DFT results

Within AM05, Sc$_{3}$Pt$_{2}$ in P-3m1, trigonal is found to have a formation enthalpy of -0.99 eV per atom.
Within r2SCAN+SOC, ZnCd$_{2}$HgSe$_{4}$ in Cm, monoclinic is found to have a formation enthalpy of -0.64 eV per atom.
RbSrMg$_{4}$ in F-43m, cubic was studied in LDA, where its formation enthalpy equals 0.05 eV per atom.
BeZnSn2As4 in I-4 was studied in revTPSS (remark: doubtful: it includes the strain energy of another functional's geometry), where its formation enthalpy equals -0.16 eV per atom.
MgNb$_{2}$Rh$_{3}$ in P4/mmm, tetragonal was studied in optB88-vdW (remark: doubtful: it includes the strain energy of another functional's geometry), where its formation enthalpy equals -0.48 eV per atom.
Within AM05, HfPtPdAg in I-4m2 is found to have a formation enthalpy of -0.71 eV per atom.
TlBr2I in P63/mmc was studied in HSE, where its formation enthalpy equals -0.59 eV per atom.
Within N12, LuRbO$_{2}$ in R-3m, rhombohedral is found to have a formation enthalpy of -2.37 eV per atom.
Ga2AlBSb4 in P3m1 was studied in GGA-PBEsol, where its formation enthalpy equals 0.14 eV per atom.
RbNaMgCl4 in I4mm was studied in HSE (remark: doubtful: it includes the strain energy of another functional's geometry), where its formation enthalpy equals -1.96 eV per atom.
In the lab, GeO2 (phase not stated) shows a formation enthalpy of -580 kJ/mol (298 K). Within r2SCAN+rVV10, GeO$_{2}$ in Pnma, orthorhombic is found to have a formation enthalpy of -1.83 eV per atom.
Within HSE, Hf$_{3}$ZrCN$_{3}$ in Pm-3m, cubic is found to have a formation enthalpy of -1.67 eV per atom.
Within HSE, zircon-type ScVO4 in I41/amd is found to have a formation enthalpy of -3.02 eV per atom.
Within PET-OMAD-S (machine-learned potential), TaTiWMo in F-43m, cubic is found to have a formation enthalpy of -0.06 eV per atom.
RhPt3 in Pmmm was studied in GGA-PBEsol, where its formation enthalpy equals -0.01 eV per atom.
HfWSi in Ima2, orthorhombic was studied in GGA-PBEsol, where its formation enthalpy equals -0.48 eV per atom.